We ran transition-state theory on optB88-vdW//r2SCAN+rVV10 on Si2Cl6 adsorbed on amorphous SiO2 with a methylated surface, used as a model of SiOCH, having 2.8 Si-CH3 and 1.4 OH per square nanometer (1.45 nm² cell) (remark: not checked against measurements; one patch of a glass that a learned potential made; the slab may have a lower form) and found that its Arrhenius activation energy for molecular desorption (250 °C) is 0.63 eV, its log10(k_des/s⁻¹) for molecular desorption at 150 °C is 9.3, its log10(k_des/s⁻¹) for molecular desorption at 250 °C is 10.7, its log10(k_des/s⁻¹) for molecular desorption at 350 °C is 11.7 and its log10(k_des/s⁻¹) for molecular desorption at 450 °C is 12.4. When H2O adsorbed on a full inhibitor layer of aniline (bound by aniline → C6H6N* + ½ H2; 1.9 per nm²) on clean (0001) surface of ruthenium (1.57 nm² cell) is calculated with transition-state theory on rev-vdW-DF2//r2SCAN+rVV10 (remark: r2SCAN+rVV10 missed its lab check on layers' densities and losses), the Arrhenius activation energy for molecular desorption (250 °C) is 0.75 eV, the log10(k_des/s⁻¹) for molecular desorption at 150 °C is 7.9, the log10(k_des/s⁻¹) for molecular desorption at 250 °C is 9.6, the log10(k_des/s⁻¹) for molecular desorption at 350 °C is 10.8 and the log10(k_des/s⁻¹) for molecular desorption at 450 °C is 11.6. When hydridodimethylaluminium adsorbed on bare Cu(111) (0.88 nm² cell) is calculated with transition-state theory on rev-vdW-DF2//r2SCAN+rVV10 (remark: this method missed its lab check on desorption), the Arrhenius activation energy for molecular desorption (250 °C) is 1.30 eV, the log10(k_des/s⁻¹) for molecular desorption at 150 °C is 1.2, the log10(k_des/s⁻¹) for molecular desorption at 250 °C is 4.2, the log10(k_des/s⁻¹) for molecular desorption at 350 °C is 6.2 and the log10(k_des/s⁻¹) for molecular desorption at 450 °C is 7.6. We ran transition-state theory on optB88-vdW//r2SCAN+rVV10 on tricarbonyl(cycloheptatriene)molybdenum adsorbed on a full inhibitor layer of butanal (bound by butanal → C4H7O* + ½ H2; 5.9 per nm²), less one molecule per cell, on clean (110) surface of molybdenum (1.54 nm² cell) (remark: not checked against measurements; with estimated vibrations) and found that its Arrhenius activation energy for molecular desorption (250 °C) is 0.68 eV, its log10(k_des/s⁻¹) for molecular desorption at 150 °C is 9.8, its log10(k_des/s⁻¹) for molecular desorption at 250 °C is 11.3 and its log10(k_des/s⁻¹) for molecular desorption at 350 °C is 12.4. When (cyclopentadienyl)tris(dimethylamido)hafnium adsorbed on a full inhibitor layer of benzenethiol (bound by PhSH → C6H5* + S* + ½ H2; 2.0 per nm²) on clean (110) surface of tungsten (1.48 nm² cell) is calculated with transition-state theory on r2SCAN+rVV10 (remark: not checked against measurements; with estimated vibrations), the Arrhenius activation energy for molecular desorption (250 °C) is 0.93 eV, the log10 of the pre-exponential factor for molecular desorption in s⁻¹ at 250 °C is 19.1, the log10(k_des/s⁻¹) for molecular desorption at 150 °C is 8.0, the log10(k_des/s⁻¹) for molecular desorption at 250 °C is 10.1 and the log10(k_des/s⁻¹) for molecular desorption at 350 °C is 11.6. We ran transition-state theory on r2SCAN+rVV10 on tricarbonyl(trimethylenemethane)ruthenium adsorbed on disordered RuO2 layer on Ru(0001), with 3.8 OH per nm² (a model of ruthenium's native oxide) (1.57 nm² cell) (remark: not checked against measurements; includes a change of the surface's moments; one patch of a glass that a learned potential made; the adsorbed molecule has a nearly broken bond) and found that its Arrhenius activation energy for molecular desorption (250 °C) is 1.05 eV, its log10 of the pre-exponential factor for molecular desorption in s⁻¹ at 250 °C is 19.6, its log10(k_des/s⁻¹) for molecular desorption at 150 °C is 7.1, its log10(k_des/s⁻¹) for molecular desorption at 250 °C is 9.5, its log10(k_des/s⁻¹) for molecular desorption at 350 °C is 11.1 and its log10(k_des/s⁻¹) for molecular desorption at 450 °C is 12.2. We ran transition-state theory on r2SCAN+rVV10 on butanethiol adsorbed on CoSi2(111) terminating in a Si-Co-Si sandwich layer, without adsorbates (1.10 nm² cell) (remark: not checked against measurements) and found that its Arrhenius activation energy for molecular desorption (250 °C) is 1.19 eV, its log10 of the pre-exponential factor for molecular desorption in s⁻¹ at 250 °C is 17.9, its log10(k_des/s⁻¹) for molecular desorption at 150 °C is 3.7, its log10(k_des/s⁻¹) for molecular desorption at 250 °C is 6.4, its log10(k_des/s⁻¹) for molecular desorption at 350 °C is 8.2 and its log10(k_des/s⁻¹) for molecular desorption at 450 °C is 9.5. We ran transition-state theory on r2SCAN+rVV10 on MoO2Cl2 adsorbed on a full inhibitor layer of butanethiol (bound by BuSH → C4H9S* + ½ H2; 5.4 per nm²), less one molecule per cell, on clean (111) surface of platinum (1.67 nm² cell) (remark: not checked against measurements; it binds more strongly between the inhibitors; rates may be too high at low temperature; the adsorbed precursor is ionized, so this holds only at about one per cell; with estimated vibrations) and found that its Arrhenius activation energy for molecular desorption (400 °C) is 0.93 eV, its log10 of the pre-exponential factor for molecular desorption in s⁻¹ at 400 °C is 16.4, its log10(k_des/s⁻¹) for molecular desorption at 250 °C is 7.4, its log10(k_des/s⁻¹) for molecular desorption at 400 °C is 9.5 and its log10(k_des/s⁻¹) for molecular desorption at 550 °C is 10.7.